| crystal | symmetry | functional | result |
|---|---|---|---|
| Ga<sub>3</sub>Ge<sub>3</sub>INa<sub>4</sub>O<sub>12</sub> | #218 | DFT (r2SCAN) | Ga 4s orbital occupancy per atom 0.5; gallium 4s band centre (filled states only, valence band top at zero) -6.09 eV; Ga 4p orbital occupancy per atom 0.8; gallium 4p band centre (filled states only, valence band top at zero) -3.49 eV; Ge 4s orbital occupancy per atom 0.5; germanium 4s band centre (filled states only, valence band top at zero) -7.20 eV |
| Na5CeS4 | Immm | r2SCAN+rVV10 | Ce 5d orbital occupancy per atom 1.7; Ce 4f orbital occupancy per atom 1.2; cerium 4f band centre (filled states only, valence band top at zero) -0.29 eV; S 3p orbital occupancy per atom 5.1; sulfur 3p band centre (filled states only, valence band top at zero) -2.85 eV |
| YPuO4 | P4/mmm | r2SCAN+U | O 2p orbital occupancy per atom 4.7; oxygen 2p band centre (filled states only, valence band top at zero) -2.35 eV |
| platinum digermanide (PtGe<sub>2</sub>) | #58 | DFT (r2SCAN) | Pt 5d orbital occupancy per atom 8.9; centre of gravity of the occupied Pt 5d states with respect to the Fermi energy -4.05 eV; Ge 4s orbital occupancy per atom 1.5; centre of gravity of the occupied Ge 4s states with respect to the Fermi energy -8.43 eV; Ge 4p orbital occupancy per atom 2.6; centre of gravity of the occupied Ge 4p states with respect to the Fermi energy -3.60 eV |
| BaO<sub>8</sub>V<sub>3</sub> | #2 | r2SCAN+U | Ba 5p orbital occupancy per atom 5.9; barium 5p band centre (filled states only, valence band top at zero) -11.55 eV; V 3d orbital occupancy per atom 2.9; vanadium 3d band centre (filled states only, valence band top at zero) -4.06 eV; O 2p orbital occupancy per atom 4.8; oxygen 2p band centre (filled states only, valence band top at zero) -3.22 eV |
| Au<sub>10</sub>BaIn<sub>2</sub> | #69 | DFT (r2SCAN) | Ba 5p orbital occupancy per atom 6.0; centre of gravity of the occupied Ba 5p states with respect to the Fermi energy -13.62 eV; Au 5d orbital occupancy per atom 9.7; centre of gravity of the occupied Au 5d states with respect to the Fermi energy -4.41 eV; In 5s orbital occupancy per atom 1.2; centre of gravity of the occupied In 5s states with respect to the Fermi energy -6.67 eV |
| Ba3EuNb2O9 | P-3m1 | DFT (r2SCAN) | Nb 4d orbital occupancy per atom 2.6; centre of gravity of the occupied Nb 4d states with respect to the Fermi energy -6.40 eV; O 2p orbital occupancy per atom 5.0; centre of gravity of the occupied O 2p states with respect to the Fermi energy -5.03 eV |
| Hf<sub>3</sub>Ir<sub>4</sub>Sc | #47 | DFT (r2SCAN) | Sc 3d orbital occupancy per atom 1.8; centre of gravity of the occupied Sc 3d states with respect to the Fermi energy -3.19 eV; Hf 5d orbital occupancy per atom 2.9; centre of gravity of the occupied Hf 5d states with respect to the Fermi energy -3.76 eV; Ir 5d orbital occupancy per atom 8.0; centre of gravity of the occupied Ir 5d states with respect to the Fermi energy -3.66 eV |
| Cu<sub>4</sub>GeP<sub>10</sub> | #160 | DFT (r2SCAN) | P 3p orbital occupancy per atom 3.6; phosphorus 3p band centre (filled states only, valence band top at zero) -4.56 eV |
| Mn3ZnC | Pm-3m | DFT (r2SCAN) | Mn 3d orbital occupancy per atom 5.6; centre of gravity of the occupied Mn 3d states with respect to the Fermi energy -2.87 eV; Zn 3d orbital occupancy per atom 10; centre of gravity of the occupied Zn 3d states with respect to the Fermi energy -7.36 eV; C 2p orbital occupancy per atom 3.7; centre of gravity of the occupied C 2p states with respect to the Fermi energy -4.94 eV |
| YGeF7 | P21/c | DFT (r2SCAN) | F 2p orbital occupancy per atom 5.6; fluorine 2p band centre (filled states only, valence band top at zero) -1.67 eV |
| RuZr<sub>5</sub> | #12 | DFT (r2SCAN) | Zr 4d orbital occupancy per atom 3.1; centre of gravity of the occupied Zr 4d states with respect to the Fermi energy -1.60 eV; Ru 4d orbital occupancy per atom 7.4; centre of gravity of the occupied Ru 4d states with respect to the Fermi energy -2.63 eV |
| LaNi6Si4 | P-6m2 | DFT (r2SCAN) | La 5d orbital occupancy per atom 2.6; centre of gravity of the occupied La 5d states with respect to the Fermi energy -3.27 eV; La 4f orbital occupancy per atom 0.2; centre of gravity of the occupied La 4f states with respect to the Fermi energy -2.30 eV; Ni 3d orbital occupancy per atom 8.9; centre of gravity of the occupied Ni 3d states with respect to the Fermi energy -2.40 eV |
| CsF<sub>4</sub>Fe | #129 | r2SCAN+U | Cs 5p orbital occupancy per atom 6.0; cesium 5p band centre (filled states only, valence band top at zero) -4.96 eV; Fe 3d orbital occupancy per atom 5.5; iron 3d band centre (filled states only, valence band top at zero) -5.16 eV; F 2p orbital occupancy per atom 5.7; fluorine 2p band centre (filled states only, valence band top at zero) -2.16 eV |
| Cs<sub>3</sub>NpSn<sub>2</sub>Te<sub>6</sub> | #12 | r2SCAN+rVV10 | Cs 5p orbital occupancy per atom 6.0; centre of gravity of the occupied Cs 5p states with respect to the Fermi energy -9.12 eV; Np 6d orbital occupancy per atom 2.4; Np 5f orbital occupancy per atom 4.0; centre of gravity of the occupied Np 5f states with respect to the Fermi energy -1.21 eV; Sn 5s orbital occupancy per atom 1.8 |
| Co<sub>2</sub>PaZr | #38 | DFT (r2SCAN) | Pa 6d orbital occupancy per atom 3.5; centre of gravity of the occupied Pa 6d states with respect to the Fermi energy -2.76 eV; Pa 5f orbital occupancy per atom 1.7; centre of gravity of the occupied Pa 5f states with respect to the Fermi energy -1.53 eV; Zr 4d orbital occupancy per atom 2.9; centre of gravity of the occupied Zr 4d states with respect to the Fermi energy -2.15 eV |
| C<sub>15</sub>H<sub>13</sub>BrO<sub>5</sub>S | #2 | r2SCAN+rVV10 | C 2p orbital occupancy per atom 2.7; carbon 2p band centre (filled states only, valence band top at zero) -5.03 eV; H 1s orbital occupancy per atom 0.7; hydrogen 1s band centre (filled states only, valence band top at zero) -5.58 eV; O 2p orbital occupancy per atom 4.5; oxygen 2p band centre (filled states only, valence band top at zero) -4.35 eV |
| CoGe<sub>7</sub>Y<sub>3</sub> | #38 | DFT (r2SCAN) | Y 4d orbital occupancy per atom 2.2; centre of gravity of the occupied Y 4d states with respect to the Fermi energy -2.91 eV; Co 3d orbital occupancy per atom 8.0; centre of gravity of the occupied Co 3d states with respect to the Fermi energy -1.99 eV; Ge 4s orbital occupancy per atom 1.4; centre of gravity of the occupied Ge 4s states with respect to the Fermi energy -8.54 eV |
| Cr<sub>2</sub>Si<sub>2</sub>U | #139 | DFT (r2SCAN) | Si 3p orbital occupancy per atom 2.9; centre of gravity of the occupied Si 3p states with respect to the Fermi energy -3.10 eV |
| AgC<sub>2</sub>O<sub>6</sub>Sc | #15 | DFT (r2SCAN) | O 2p orbital occupancy per atom 4.8; oxygen 2p band centre (filled states only, valence band top at zero) -3.95 eV |
| Hf6RuSn2 | P-62m | DFT (r2SCAN) | Hf 5d orbital occupancy per atom 3.0; centre of gravity of the occupied Hf 5d states with respect to the Fermi energy -1.82 eV; Ru 4d orbital occupancy per atom 7.3; centre of gravity of the occupied Ru 4d states with respect to the Fermi energy -2.79 eV; Sn 5s orbital occupancy per atom 1.3; centre of gravity of the occupied Sn 5s states with respect to the Fermi energy -8.13 eV |
| F<sub>4</sub>NiSr | #14 | r2SCAN+U | Ni 3d orbital occupancy per atom 8.1; nickel 3d band centre (filled states only, valence band top at zero) -1.54 eV; F 2p orbital occupancy per atom 5.8; fluorine 2p band centre (filled states only, valence band top at zero) -2.72 eV |
| InNaO<sub>6</sub>Si<sub>2</sub> clinopyroxene | - | DFT (r2SCAN) | O 2p orbital occupancy per atom 5.1; oxygen 2p band centre (filled states only, valence band top at zero) -2.43 eV |
| InIrRuZr | #216 | DFT (r2SCAN) | Zr 4d orbital occupancy per atom 2.9; centre of gravity of the occupied Zr 4d states with respect to the Fermi energy -3.36 eV; Ru 4d orbital occupancy per atom 7.5; centre of gravity of the occupied Ru 4d states with respect to the Fermi energy -2.49 eV; Ir 5d orbital occupancy per atom 8.0; centre of gravity of the occupied Ir 5d states with respect to the Fermi energy -3.38 eV |
| alpha-manganese monotelluride | #194 | r2SCAN+rVV10 | Mn 3d orbital occupancy per atom 5.4; manganese 3d band centre (filled states only, valence band top at zero) -3.61 eV; Te 5s orbital occupancy per atom 1.9; tellurium 5s band centre (filled states only, valence band top at zero) -11.67 eV; Te 5p orbital occupancy per atom 4.9; tellurium 5p band centre (filled states only, valence band top at zero) -3.28 eV |
| Au<sub>2</sub>PdPt<sub>4</sub> | #65 | DFT (r2SCAN) | Pd 4d orbital occupancy per atom 9.2; centre of gravity of the occupied Pd 4d states with respect to the Fermi energy -2.82 eV; Pt 5d orbital occupancy per atom 9.0; centre of gravity of the occupied Pt 5d states with respect to the Fermi energy -3.13 eV; Au 5d orbital occupancy per atom 9.7; centre of gravity of the occupied Au 5d states with respect to the Fermi energy -4.06 eV |
| As<sub>6</sub>Hf<sub>4</sub>O<sub>24</sub>Sr | #148 | DFT (r2SCAN) | Hf 5d orbital occupancy per atom 1.7; hafnium 5d band centre (filled states only, valence band top at zero) -3.11 eV; As 4s orbital occupancy per atom 0.5; arsenic 4s band centre (filled states only, valence band top at zero) -8.09 eV; As 4p orbital occupancy per atom 1.1; arsenic 4p band centre (filled states only, valence band top at zero) -4.43 eV |
| Mo<sub>6</sub>TaW<sub>5</sub> | #71 | DFT (r2SCAN) | Ta 5d orbital occupancy per atom 3.9; centre of gravity of the occupied Ta 5d states with respect to the Fermi energy -2.72 eV; W 5d orbital occupancy per atom 4.8; centre of gravity of the occupied W 5d states with respect to the Fermi energy -3.01 eV; Mo 4d orbital occupancy per atom 5.3; centre of gravity of the occupied Mo 4d states with respect to the Fermi energy -2.91 eV |
| Cl<sub>6</sub>K<sub>2</sub>RbSb | #146 | r2SCAN+rVV10 | Rb 4p orbital occupancy per atom 6.0; rubidium 4p band centre (filled states only, valence band top at zero) -9.40 eV; K 3p orbital occupancy per atom 6.0; potassium 3p band centre (filled states only, valence band top at zero) -12.10 eV; Sb 5s orbital occupancy per atom 2.0; antimony 5s band centre (filled states only, valence band top at zero) -6.84 eV |
| BaO<sub>8</sub>P<sub>2</sub>V | #12 | r2SCAN+U | O 2p orbital occupancy per atom 5.0; oxygen 2p band centre (filled states only, valence band top at zero) -3.51 eV |
| CuZn(OH)3Cl | P2_1/m | r2SCAN+U+rVV10 | Cu 3d orbital occupancy per atom 9.2; copper 3d band centre (filled states only, valence band top at zero) -3.30 eV; Zn 3d orbital occupancy per atom 10; zinc 3d band centre (filled states only, valence band top at zero) -4.32 eV; O 2p orbital occupancy per atom 5.2; oxygen 2p band centre (filled states only, valence band top at zero) -3.87 eV |
| Tl4BrCl3 | Pmmm | r2SCAN+rVV10 | Tl 6s orbital occupancy per atom 1.9; thallium 6s band centre (filled states only, valence band top at zero) -3.79 eV; Tl 6p orbital occupancy per atom 0.8; Br 4p orbital occupancy per atom 5.3; bromine 4p band centre (filled states only, valence band top at zero) -1.82 eV; Cl 3p orbital occupancy per atom 5.4 |